Computed values

hybrid DFT (HSE06) predicts that Zr3NbAl2C2 (P3m1) (remark: doubtful: it includes the strain energy of another functional's geometry) has a formation energy of -0.76 eV atom⁻¹.
DFT-PBEsol gives tetragonal Li₂MgCdSb₂ (P4̄m2, no. 115) a mean atomic volume of 24.0 Å^3/atom.
hybrid DFT (HSE06) predicts that monoclinic MgCd₅S₆ (Cm, no. 8) ((010)-plane biaxial strain: -1.2%) has a theoretical min. direct gap of 2.436 eV.
hybrid DFT (HSE06) gives Ni2SnSb (R-3m) (remark: doubtful: it relaxed to a cell whose proportions differ from the given one's by over 8%) a N(E) within ~0.2 eV of EF of 0.478 states/eV per atom and an average electron speed at the Fermi level of 9.023 10⁵ m/s.
hybrid DFT (HSE06) predicts that orthorhombic La₂Au₃Ag (Pmm2, no. 25) has a theoretical E_gap of 0.00 eV.
PET-OMat-S (machine-learned potential) predicts that tetragonal BaCuGaSn₂ (I4mm, no. 107) has a formation energy of -0.42 eV atom⁻¹.
PET-MAD-S 1.6 (machine-learned potential) gives rhombohedral RaIn₂H₆ (R3m, no. 160) (remark: without LO-TO splitting) an ω_max(Γ) of 1686 1/cm.
PET-OMAD-S (machine-learned potential) predicts that Pd3Hf (Pm-3m) has a bulk modulus B0 of 176 GPa.
rev-vdW-DF2 gives Sr3PbTe4 (Pmmm) (remark: doubtful) a mh* (harmonic average over directions) of 0.211 m0.
hybrid DFT (HSE06) predicts that trigonal Ti₂N (P3̄m1, no. 164) (at the lattice parameters of Hf₂N) has a lowest q = 0 optical phonon frequency ν_opt (minus sign if imaginary) of 191.3 1/cm.
DFT-PBEsol gives rhombohedral Cd₃Hg₂S₄Te (R3m, no. 160) (remark: without LO-TO splitting) an ω_max(Γ) of 283 1/cm.
DFT-PBEsol gives monoclinic Y₆Al₅InO₁₈ (Cm, no. 8) a me* of 0.53 m0.
HSEsol predicts that Ru4Zr3Ge (Im-3m) has a theoretical E_gap of 0.00 eV.
DFT (r2SCAN) gives tetragonal CaAuRuSi₂ (I4̄m2, no. 119) a crystallographic density Dx of 7.567 g/cm^3, an average nearest-neighbour interatomic distance of 2.584 Å, a cell parameter a of 4.100 Å, a c of 10.29 Å and an Au-site bond length averaged over the 4 nearest neighbours of 2.460 Å.
DFT-PBEsol predicts that orthorhombic CuIr₃ (Cmmm, no. 65) (uniaxial strain ε = -1.2% along [100]) has a mean atomic volume of 13.5 Å^3/atom.
r2SCAN+D3(BJ)-ATM+SOC predicts that In5P4Sb (Imm2) (-3.6% biaxial strain in the (100) plane) has an energy relative to the unstrained structure of 28.04 meV/atom and a direction-averaged in-plane stress σip (positive for tension) of -4.649 GPa.
DFT-PBEsol predicts that Fr2CuAgO4 (Amm2) (+3% uniaxial strain along [100]) has a lowest q = 0 optical phonon frequency ν_opt (minus sign if imaginary) of 41.61 1/cm.
r2SCAN+D3(BJ) gives rhombohedral YCdNS (R3̄m, no. 166) (remark: without LO-TO splitting) an ω_max(Γ) of 347 1/cm.
PET-OMat-S (machine-learned potential) gives Ge3N4 (I-43d) a formation energy of -0.05 eV atom⁻¹. When Ge3N4 (phase not stated) is measured, the formation enthalpy is -65.3 kJ/mol (298 K).
DFT-PBEsol predicts that tetragonal EuNi₂Si₂ (I4/mmm, no. 139) has a mean atomic volume of 15.1 Å^3/atom.
DFT-PBEsol predicts that monoclinic GaBP₂ (Cm, no. 8) has a mean atomic volume of 15.5 Å^3/atom.
r2SCAN+D3(BJ)-ATM gives orthorhombic LaAlO₃ (Imma, no. 74) (at the lattice parameters of YAlO₃) (remark: without LO-TO splitting) an ω_max(Γ) of 867 1/cm.
DFT (r2SCAN) gives tetragonal LiAgZnSiSe₄ (I4̄, no. 82) a mean atomic volume of 23.3 Å^3/atom.
TM predicts that orthorhombic PbCdSn₂Se₄ (Pmmm, no. 47) has a theoretical E_gap of 0.00 eV.
rVV10 predicts that monoclinic BiIn₂SbTe₆ (Cm, no. 8) has a mean atomic volume of 33.9 Å^3/atom.
DFT (LDA) predicts that orthorhombic InGa₃P₂Sb₂ (Amm2, no. 38) has a formation energy of -0.15 eV atom⁻¹.
PET-MAD-S 1.6 (machine-learned potential) predicts that tetragonal BaSrPt (I4mm, no. 107) has a mean atomic volume of 36.3 Å^3/atom.
DFT-PBEsol gives tetragonal Ti₃Pd₂ (I4/mmm, no. 139) a N(E) within ~0.2 eV of EF of 1.175 states/eV per atom, a polycrystalline shear modulus in the Voigt-Reuss-Hill approximation of 51.97 GPa, a modulus of elasticity (Hill average) of 139.5 GPa, an elastic tensor component C11 of 182.3 GPa, an elastic tensor component C12 of 134.4 GPa and an elastic tensor component C13 of 127.2 GPa.
r2SCAN+rVV10 predicts that β-HfMo2O8 (C2/c) (-2% biaxial strain in the (001) plane) has an energy relative to the unstrained structure of 7.484 meV/atom and a direction-averaged in-plane stress σip (positive for tension) of -4.877 GPa.
DFT (r2SCAN) gives Sn3SiGe4 (Cm) (+3% uniaxial strain along [001]) a first-shell Ge bond distance (max.) of 2.660 Å and a ⟨ε⊥⟩ of -0.645 %.
DFT (r2SCAN) gives tetragonal FePtPdNi₅ (P4/mmm, no. 123) a formation energy of -0.06 eV atom⁻¹.
DFT (r2SCAN) gives tetragonal NaZnAsO₄ (I4̄, no. 82) (remark: doubtful) a mh* (harmonic average over directions) of 3.023 m0.